{"formula": "RuI3 (ruthenium(III) iodide)", "sg": "P-31m", "xc": "r²SCAN+D3(BJ)", "DOS near EF (about ±0.4 eV) [states/eV per atom]": 0.856, "spin polarisation near the Fermi level [%]": -51.82, "largest atomic spin magnetic moment [Bohr magnetons]": 0.638}
{"formula": "Al4CO4 (aluminum tetraoxycarbide)", "sg": "Cmc2_1", "case": "niobium-on-aluminum substitution (Nb_{Al}) (site 3 of 3), Nb doping level: 12.5%", "xc": "rev-vdW-DF2", "total magnetic moment per cell [Bohr magnetons]": 2}
{"formula": "ScHf2Zn9", "sg": "C2/m", "case": "(100) facet, 8.4 Å thick layer", "xc": "r²SCAN+SOC", "remark": "doubtful: it includes the strain energy of another functional's geometry", "surface energy [J m-2]": 1.58}
{"formula": "MnFe6PtNi2", "sg": "P4mm", "xc": "PBEsol", "remark": "doubtful: it relaxed to a cell whose proportions differ from the given one's by over 8%", "bulk modulus B [GPa]": 197}
{"formula": "InGa2P3", "sg": "P3m1", "xc": "HSE06", "theoretical widest DOS gap near the Fermi level EF [eV]": 1.781, "theoretical highest occupied to lowest unoccupied eigenvalue gap [eV]": 1.781}
{"formula": "SrMgGe", "sg": "Pnma", "case": "(001) surface, 12.7 Å film", "xc": "r²SCAN+D3(BJ)", "remark": "doubtful: the gap is so narrow that the bands may be crossed or inverted", "theoretical E_gap [eV]": 0.14}
{"formula": "Ag2TlAlS4", "sg": "I-4", "case": "Ge substituting for Al, 1 in 4", "xc": "HSE06", "remark": "doubtful: a missing or small moment may come from starting with too little spin, or none", "theoretical highest occupied to lowest unoccupied eigenvalue gap [eV]": 0.000}
{"formula": "Ta5WMo4", "sg": "P4/mmm", "xc": "r2SCAN", "lattice parameter a [Å]": 3.218, "c-axis length [Å]": 16.09, "density [g/cm3]": 14.68, "⟨dNN⟩ [Å]": 2.784, "minimum atomic pair distance r_min [Å]": 2.782}
{"formula": "ZrCoGe", "sg": "P4/nmm", "case": "(001) facet, 6.4 Å thick layer", "xc": "r²SCAN+SOC", "magnetic moment per atom [μB/atom]": 0.33}
{"formula": "MgIrP", "sg": "P31m", "case": "neutral phosphorus vacancy (V_{P}) (next to 6 Ir and 3 Mg), calculated in a cell of 27 atoms", "xc": "MVS", "DOS near EF (about ±0.4 eV) [states/eV per atom]": 0.227}
{"formula": "Y3Ni8Ga", "sg": "Cm", "xc": "HISS", "DOS near EF (about ±0.4 eV) [states/eV per atom]": 0.478}
{"formula": "hcp titanium", "case": "(10-11) facet, 11.0 Å thick layer", "xc": "PBEsol", "DOS near EF (about ±0.2 eV) [states/eV per atom]": 1.669}
{"formula": "Ag2AlBO4", "sg": "I-4", "case": "(100) facet, 9.6 Å thick layer", "xc": "r²SCAN+rVV10", "ionization energy [eV]": 5.60}
{"formula": "high-temperature hexagonal barium aluminate", "case": "scandium-on-aluminum substitution (Sc_{Al}), on 1 of 12 sublattice sites", "xc": "HSE06", "lattice parameter a [Å]": 5.250, "c-axis length [Å]": 8.942, "⟨d⟩ from the doped site to its 4 NNs [Å]": 1.939, "per-atom volume change ΔV/V0 [%]": 2.279}
{"formula": "Sn2Ge3", "sg": "C2/m", "case": "neutral germanium vacancy (V_{Ge}) (site 3 of 3), supercell of 30 atoms, under germanium-rich conditions", "xc": "PBEsol", "defect formation enthalpy ΔHf [eV]": 1.24}
{"formula": "MgLaNO", "sg": "Pca2_1", "case": "(100) facet, 14.2 Å thick layer", "xc": "AM05", "theoretical smallest direct gap [eV]": 1.512}
{"formula": "La2Rh2Ga", "sg": "Cmce", "case": "(110) facet, 5.1 Å thick layer", "xc": "HSE06", "theoretical E_gap [eV]": 0.00}
{"formula": "HfNb2Sn", "sg": "P2_1/m", "case": "(100) facet, 12.7 Å thick layer", "xc": "r2SCAN", "work function [eV]": 3.84}
{"formula": "CaMgS2O8", "sg": "P-3m1", "xc": "r2SCAN", "lattice parameter a [Å]": 5.076, "c-axis length [Å]": 6.597, "density [g/cm3]": 2.894, "⟨dNN⟩ [Å]": 1.601, "average distance from S to its 4 nearest neighbors [Å]": 1.470}
{"formula": "Ti3AlO", "sg": "Cmcm", "case": "(110) surface, 5.8 Å film", "xc": "r2SCAN", "⟨dNN⟩ [Å]": 2.144, "film thickness measured between the outermost atomic centers [Å]": 4.719, "minimum atomic pair distance r_min [Å]": 1.932}
{"formula": "Au4InSb3O8", "sg": "R-3m", "xc": "r²SCAN-L", "remark": "doubtful: it includes the strain energy of another functional's geometry", "mixing energy relative to AuInO2 and AuSbO2 in the R-3m structure [meV/atom]": -12.74}
{"formula": "Ga3Al4As7", "sg": "Imm2", "case": "selenium-on-arsenic substitution (Se_{As}) (site 2 of 4), on 1 of 14 sublattice sites", "xc": "r2SCAN", "lattice parameter a [Å]": 4.061, "unit-cell parameter b [Å]": 28.03, "c-axis length [Å]": 5.662, "⟨d⟩ from the doped site to its 4 NNs [Å]": 2.546, "per-atom volume change ΔV/V0 [%]": 0.809}
{"formula": "Zr4NiGa", "sg": "P4/mcc", "case": "(101) surface, 6.1 Å film", "xc": "PBEsol", "DOS near EF (about ±0.2 eV) [states/eV per atom]": 1.300}
{"formula": "In5Sn2Bi4", "sg": "P2/m", "xc": "PBEsol", "lattice parameter a [Å]": 8.347, "unit-cell parameter b [Å]": 3.357, "c-axis length [Å]": 10.97, "density [g/cm3]": 8.914, "⟨dNN⟩ [Å]": 3.186, "conventional unit cell angle β [deg]": 93.15}